First-principles data

Within r2SCAN+D4, trigonal AlTiTe3Cl (space group P-3m1) is found to have a density of 4.57 g cm⁻³, a formation energy ΔEcp relative to the most competing phases of 38 meV per atom and a DOS at EF of 0.15 per eV per atom.
Within r2SCAN meta-GGA, trigonal V4HgC2 (space group P-3m1) is found to have a density of 8.34 g cm⁻³, a formation energy ΔEcp relative to the most competing phases of 70 meV per atom, an atomization energy per atom of 5.33 eV/atom and a DOS at EF of 0.59 per eV per atom.
Within r2SCAN meta-GGA, tetragonal ZnGe2P2 (space group I41/amd) is found to have a density of 4.40 g cm⁻³, a formation energy ΔEcp relative to the most competing phases of 51 meV per atom and an atomization energy per atom of 3.38 eV/atom.
Ti6Ru6OsAl (space group R-3m) was studied in r2SCAN meta-GGA, where its density equals 9.22 g cm⁻³, its formation energy ΔEcp relative to the most competing phases equals -5 meV per atom, its atomization energy per atom equals 6.40 eV/atom and its DOS at EF equals 0.22 per eV per atom.
hexagonal CaSb (space group P63/mmc) was studied in r2SCAN meta-GGA, where its density equals 4.14 g cm⁻³, its formation energy ΔEcp relative to the most competing phases equals -19 meV per atom, its atomization energy per atom equals 3.40 eV/atom and its DOS at EF equals 0.26 per eV per atom.
hexagonal PtAg (space group P-6m2) was studied in DFT (PBEsol), where its density equals 16.06 g cm⁻³, its formation energy ΔEcp relative to the most competing phases equals 13 meV per atom and its DOS at EF equals 0.41 per eV per atom.
Within r2SCAN+rVV10, CaHgSn2N2 (space group P-3m1) is found to have a density of 7.12 g cm⁻³ and an atomization energy per atom of 3.62 eV/atom.
monoclinic Be2Sn3Se3S3Br4 (space group P2/m) was studied in r2SCAN meta-GGA, where its density equals 3.67 g cm⁻³, its formation energy ΔEcp relative to the most competing phases equals 35 meV per atom and its atomization energy per atom equals 3.32 eV/atom.
Within r2SCAN+rVV10, Ta3O2 (space group Aem2) is found to have a density of 13.54 g cm⁻³, a formation energy ΔEcp relative to the most competing phases of 94 meV per atom, an atomization energy per atom of 7.84 eV/atom and a DOS at EF of 0.05 per eV per atom.
triclinic TcSbAs23Te23Se24 (space group P1) was studied in r2SCAN+rVV10, where its density equals 5.44 g cm⁻³, its formation energy ΔEcp relative to the most competing phases equals 70 meV per atom, its atomization energy per atom equals 2.84 eV/atom and its DOS at EF equals 0.00 per eV per atom.
hexagonal Ba4PdPt3Si4 (space group P-6m2) was studied in r2SCAN meta-GGA, where its density equals 7.30 g cm⁻³, its formation energy ΔEcp relative to the most competing phases equals 185 meV per atom, its atomization energy per atom equals 4.82 eV/atom and its DOS at EF equals 0.92 per eV per atom.
Within r2SCAN meta-GGA, Ba7I2F12 (space group P-6) is found to have a density of 5.48 g cm⁻³, a formation energy ΔEcp relative to the most competing phases of 23 meV per atom and an atomization energy per atom of 5.18 eV/atom.
Within HSEsol, orthorhombic Cs15AgPd8I16Cl32 (space group Imm2) is found to have a density of 4.32 g cm⁻³ and a formation energy ΔEcp relative to the most competing phases of 14 meV per atom.
Within r2SCAN+rVV10, cubic LiMoIn26P26 (space group F-43m) is found to have a density of 4.67 g cm⁻³, a formation energy ΔEcp relative to the most competing phases of 150 meV per atom and an atomization energy per atom of 3.34 eV/atom.
tetragonal Zn3BeTe4 (space group I-42m) was studied in r2SCAN+rVV10, where its density equals 5.59 g cm⁻³ and its atomization energy per atom equals 2.88 eV/atom.
Within r2SCAN meta-GGA, trigonal Zr2O (space group P-3m1) is found to have a density of 6.83 g cm⁻³, a formation energy ΔEcp relative to the most competing phases of 73 meV per atom, an atomization energy per atom of 6.65 eV/atom and a DOS at EF of 0.28 per eV per atom.
Within r2SCAN meta-GGA, Na7ZnAlSi3O12 (space group P1) is found to have a density of 2.91 g cm⁻³, a formation energy ΔEcp relative to the most competing phases of 49 meV per atom and an atomization energy per atom of 5.01 eV/atom.
orthorhombic LiB11C3 (space group Ima2) was studied in r2SCAN meta-GGA, where its density equals 2.57 g cm⁻³ and its atomization energy per atom equals 6.35 eV/atom.
Within r2SCAN+U, rhombohedral Ni2AlTaO6 (space group R3) is found to have a density of 6.93 g cm⁻³ and a formation energy ΔEcp relative to the most competing phases of 47 meV per atom.
Within HSE06+D3, HfTi6S14 (space group R-3) is found to have a density of 3.58 g cm⁻³ and a formation energy ΔEcp relative to the most competing phases of 53 meV per atom.
Within r2SCAN+rVV10, tetragonal GdIn17Ga18As36 (space group P-4m2) is found to have a density of 5.51 g cm⁻³, a formation energy ΔEcp relative to the most competing phases of 52 meV per atom and an atomization energy per atom of 3.36 eV/atom.
LiCl·H2O (space group Cmcm) was studied in r2SCAN+rVV10, where its density equals 1.57 g cm⁻³, its formation energy ΔEcp relative to the most competing phases equals 50 meV per atom and its atomization energy per atom equals 3.56 eV/atom. In experiments on LiCl(H2O) (tetragonal), the density is 1.78 g/cm³.
hexagonal Na2O2 (disodium peroxide) (space group P-62m) was studied in r2SCAN meta-GGA, where its density equals 2.67 g cm⁻³, its formation energy ΔEcp relative to the most competing phases equals -72 meV per atom and its atomization energy per atom equals 3.16 eV/atom. In experiments on it, the density is 2.6 g/cm³ (hexagonal).
Within r2SCAN meta-GGA, monoclinic GdTi4C2O4 (space group P2/c) is found to have a density of 5.75 g cm⁻³, a formation energy ΔEcp relative to the most competing phases of 30 meV per atom, an atomization energy per atom of 6.95 eV/atom and a DOS at EF of 0.27 per eV per atom.
Within r2SCAN meta-GGA, tetragonal Li2OsSi (space group I4/mmm) is found to have a density of 6.08 g cm⁻³, a formation energy ΔEcp relative to the most competing phases of 144 meV per atom, an atomization energy per atom of 4.17 eV/atom and a DOS at EF of 0.24 per eV per atom.
Within r2SCAN meta-GGA, cubic yttrium(III) oxide (space group Ia-3) (ISPIN = 1) is found to have a density of 5.02 g cm⁻³ and an atomization energy per atom of 7.22 eV/atom. When Y2O3 (Ia-3) is measured, the cohesive energy is 7.257 eV per atom (heats of formation). When Y2O3 (bcc, Ia-3) is measured, the density is 5.03 g/cm³.
rhombohedral ZnGe(BO3)2 (space group R-3) was studied in r2SCAN meta-GGA, where its density equals 4.86 g cm⁻³, its formation energy ΔEcp relative to the most competing phases equals 29 meV per atom and its atomization energy per atom equals 5.64 eV/atom.
orthorhombic GaAl3Sb2As2 (space group Pmn21) was studied in r2SCAN+rVV10, where its density equals 4.39 g cm⁻³ and its atomization energy per atom equals 3.61 eV/atom.
Within r2SCAN meta-GGA, hexagonal KFe12Ge6 (space group P-62m) is found to have a density of 6.51 g cm⁻³, an atomization energy per atom of 4.21 eV/atom and a DOS at EF of 0.488 per eV per atom.
Ir2N (space group P-3m1) was studied in r2SCAN+rVV10, where its density equals 18.12 g cm⁻³, its atomization energy per atom equals 6.25 eV/atom and its DOS at EF equals 0.777 per eV per atom.
rhombohedral Th4Ge3Bi (space group R-3m) was studied in r2SCAN+rVV10, where its density equals 9.57 g cm⁻³, its formation energy ΔEcp relative to the most competing phases equals -13 meV per atom, its atomization energy per atom equals 5.93 eV/atom and its DOS at EF equals 0.25 per eV per atom.
AgHfIrS4 (space group Ima2) was studied in r2SCAN+rVV10, where its density equals 7.37 g cm⁻³ and its atomization energy per atom equals 5.21 eV/atom.